Compound, Space group, Theory, Result
monoclinic CsLiUCl5, No. 15, r2SCAN+U, band center ε_3p − E_VBM of occupied Cl states -3.99 eV
orthorhombic Ge4TeSe3, No. 31, r2SCAN+rVV10, band center ε_5p − E_VBM of occupied Te states -3.26 eV; Se 4p orbital occupancy per atom 4.3; band center ε_4p − E_VBM of occupied Se states -3.47 eV
K3As2Br6Cl3, P-3m1, r2SCAN+rVV10, band center ε_4p − E_VBM of occupied Br states -2.14 eV; Cl 3p orbital occupancy per atom 5.5; band center ε_3p − E_VBM of occupied Cl states -2.32 eV
rhombohedral Rb4NaTl3I8, No. 166, r2SCAN+rVV10, band center ε_5p − E_VBM of occupied I states -1.10 eV
RbPdPS4, I4/mcm, r2SCAN+rVV10, band center ε_3p − E_VBM of occupied S states -2.84 eV
rhombohedral K2PbSnCl6, No. 146, r2SCAN+rVV10, band center ε_5s − E_VBM of occupied Sn states -4.51 eV; Sn 5p orbital occupancy per atom 1.4; Cl 3p orbital occupancy per atom 5.6; band center ε_3p − E_VBM of occupied Cl states -2.47 eV
triclinic NaCeCu2Cl8, No. 2, r2SCAN+U, band center ε_3p − E_VBM of occupied Cl states -2.79 eV
monoclinic RbLiSnSe2, No. 12, r2SCAN+rVV10, band center ε_4p − E_VBM of occupied Se states -1.93 eV